Computed values

Formula  Space group  Case  Method  Mean outward relaxation of the nearest neighbours around the defect [Å]  Maximum host-atom displacement [Å]
Ge7Si  P3m1  neutral missing Ge atom (site 1 of 7), 32-atom simulation cell  PBE  -0.218  0.283
Mg6CdZnO8  P2/m  neutral Mg vacancy (site 4 of 4), 32-atom cell  r2SCAN  0.110  0.126
YNbSe4  P-6m2  neutral Nb-on-Y antisite, 24-atom cell  PBE+D3(BJ)  -0.216  0.216
Mg2ZnO3  P-1  neutral Mg vacancy (site 1 of 2), 24-atom cell  PBEsol  0.114  0.132
fluorite-type LuH2  -  neutral missing Lu atom, 24-atom simulation cell  r2SCAN  0.179  0.179
PbBi2TiO6  R3  neutral Bi vacancy (site 2 of 2), 30-atom cell  PBEsol  0.282  0.461
Ge4Si3  Cm  neutral Ge vacancy (site 6 of 8), 42-atom cell  PBEsol  -0.595  2.161
W2Mo2S5Se3  Pm  neutral Se-on-Mo antisite (next to 5 S and 1 Se), 24-atom cell  PBE+D3(BJ)  0.074  0.131
WNbS2Te2  P-6m2  neutral S-on-Te antisite, 24-atom simulation cell  PBE+D3(BJ)  -0.066  0.072
gallium aluminum nitride GaAl3N4  P3m1  neutral missing Al atom (site 1 of 3), biaxially strained by +3% in the (0001) plane, cell of 32 atoms  PBEsol  0.229  0.238
tantalum niobium carbide Ta2NbC3  P-3m1  neutral missing C atom (next to 6 Ta), 24-atom simulation cell  PBEsol  0.025  0.037
magnesium zinc oxide MgZnO2  R-3m  neutral missing Zn atom, 32-atom simulation cell  r2SCAN  0.109  0.137